Calculations on Au on Si's site in 3C-SiC (F-43m) (3C polytype, charge 0, spin 3/2, about Td symmetry, nucleus: Si with 4 C at 1.88 to 1.89 Å, 5.34 Å from the atom with the most spin, mean of 12 alike) with r2SCAN on HSE06 geometries (remark: the isotropic part lacks core polarization) yield a ²⁹Si Fermi contact term of 0.81 MHz and a ²⁹Si anisotropic hyperfine parameter b (with A∥ = a + 2b) of -0.12 MHz.

Calculations on a Ga_Si-Coᵢ pair in silicon (charge 0, spin 1, about C3v symmetry, nucleus: Si with 4 Si at 2.34 to 2.39 Å and 1 Co at 2.45 Å, 2.45 Å from the atom with the most spin, mean of 3 alike) with DD-PBE0 on HSE06 geometries (remark: the isotropic part lacks core polarization) yield a ²⁹Si Fermi contact term of -4.43 MHz and a ²⁹Si anisotropic hyperfine parameter b (with A∥ = a + 2b) of 1.09 MHz.

Calculations on a Hf_Si-Hf_Si pair in β-silicon nitride (charge -1, spin 1/2, about C1 symmetry, nucleus: Si with 4 N at 1.68 to 1.75 Å, 3.0 Å from the atom with the most spin) with r2SCAN on HSE06 geometries (remark: the isotropic part lacks core polarization) yield a ²⁹Si Fermi contact term of -2.59 MHz and a ²⁹Si anisotropic hyperfine parameter b (with A∥ = a + 2b) of -2.98 MHz.

Calculations on a Ga_As-Si_As pair in gallium arsenide (charge 0, spin 1/2, about C1 symmetry, nucleus: Si with 4 Ga at 2.36 to 2.45 Å, part of the defect, 4.09 Å from the atom with the most spin) with PBEsol on HSE06 geometries (remark: sensitive to the k-mesh; the isotropic part lacks core polarization) yield a ²⁹Si Fermi contact term of -0.77 MHz and a ²⁹Si anisotropic hyperfine parameter b (with A∥ = a + 2b) of -1.70 MHz.

With HSE06, we obtain for a S_C-Si_C pair in cubic diamond (carbon) (charge -1, spin 1/2, about Cs symmetry, nucleus: Si with 3 C at 1.72 to 1.73 Å and 1 S at 1.93 Å, part of the defect, 2.73 Å from the atom with the most spin) (remark: the isotropic part lacks core polarization) a ²⁹Si Fermi contact term of -31.9 MHz and a ²⁹Si anisotropic hyperfine parameter b (with A∥ = a + 2b) of -1.25 MHz.

With r2SCAN on HSE06 geometries, we obtain for a Ga_Hf-Si_Hf pair in HZO (Pc, monoclinic) (polar orthorhombic phase, Hf and Zr in alternate (001) planes, charge 0, spin 1/2, about C1 symmetry, nucleus: Si with 6 O at 1.74 to 1.91 Å, part of the defect, 1.74 Å from the atom with the most spin) (remark: a lower, rearranged state exists; the isotropic part lacks core polarization) a ²⁹Si Fermi contact term of 31.3 MHz and a ²⁹Si anisotropic hyperfine parameter b (with A∥ = a + 2b) of -0.68 MHz.

Calculations on the point defect Pt_Si in zinc-blende GeSi (an ordered alloy, charge +1, spin 1/2, about C3v symmetry, nucleus: Si with 4 Ge at 2.40 Å, 7.92 Å from the atom with the most spin, mean of 3 alike) with DD-PBE0 on HSE06 geometries (remark: sensitive to the k-mesh; rough, as it's sensitive to the k-mesh; the isotropic part lacks core polarization) yield a ²⁹Si Fermi contact term of -3.47 MHz and a ²⁹Si anisotropic hyperfine parameter b (with A∥ = a + 2b) of -1.30 MHz.

Calculations on B on Si's site next to a vacancy of O in HfSiO4 (I41/amd) (charge 0, spin 1/2, about Cs symmetry, nucleus: Si with 4 O at 1.62 to 1.64 Å, 2.95 Å from the atom with the most spin) with HSE06 (remark: the isotropic part lacks core polarization) yield a ²⁹Si Fermi contact term of -34.2 MHz and a ²⁹Si anisotropic hyperfine parameter b (with A∥ = a + 2b) of -0.84 MHz.

With HSE06, we obtain for Si on Ga's site next to interstitial H in zinc-blende GaP (F-43m) (charge +1, spin 1/2, about C3v symmetry, nucleus: Si with 1 H at 1.63 Å and 3 P at 2.24 Å, part of the defect, 3.25 Å from the atom with the most spin) (remark: this charge is never the stable one; the isotropic part lacks core polarization) a ²⁹Si Fermi contact term of -300 MHz and a ²⁹Si anisotropic hyperfine parameter b (with A∥ = a + 2b) of -42.1 MHz.